Calculated properties

crystal & system & method & remark & log₁₀ K$_{bind}$ (25 °C) \\
\hline
binding of Br⁻ to [Ba(H$_{2}$O)$_{9}$]²⁺ in water to give [BaBr(H$_{2}$O)$_{7}$]⁺ and 2 H$_{2}$O & - & LC-ωPBE-D3(BJ)/SMD//B3LYP-D4 with no outer waters & the same calculation in ωB97M-V/SMD missed its lab check; the method's mean absolute error on like measurements is 10.4 log units & 4.5 \\
coordination of the C$_{2}$H$_{3}$O$_{2}$⁻ anion to [Pt(C$_{2}$H$_{3}$O$_{2}$)(H$_{2}$O)$_{3}$]⁺ in water to yield neutral [Pt(C$_{2}$H$_{3}$O$_{2}$)$_{2}$(H$_{2}$O)$_{2}$] and release one H$_{2}$O & ligand, in any protonation state: acetate & ωB97M-V/C-PCM//B3LYP-D4 with no outer waters & the same calculation in ωB97M-V/SMD missed its lab check & 17.7 \\
binding of C$_{3}$H$_{2}$O$_{4}$²⁻ to [Sn(C$_{3}$H$_{2}$O$_{4}$)(H$_{2}$O)$_{2}$] in water to give [Sn(C$_{3}$H$_{2}$O$_{4}$)$_{2}$]²⁻ and 2 H$_{2}$O & ligand, in any protonation state: malonate & LC-ωPBE-D3(BJ)/SMD//B3LYP-D4 with no outer waters & the same calculation in ωB97M-V/SMD missed its lab check; the method's mean absolute error on like measurements is 10.4 log units & 11.9 \\
equilibrium [In(C$_{3}$H$_{2}$O$_{4}$)$_{2}$(H$_{2}$O)$_{2}$]⁻ + C$_{3}$H$_{2}$O$_{4}$²⁻ ⇌ [In(C$_{3}$H$_{2}$O$_{4}$)$_{3}$]³⁻ + 2 H$_{2}$O in aqueous solution & ligand, in any protonation state: malonate & PBE0-D3(BJ)/SMD//B3LYP-D4 with no outer waters & the same calculation in ωB97M-V/SMD missed its lab check; the method's mean absolute error on like measurements is 10.0 log units; a structure keeps a stray imaginary mode & 11.5 \\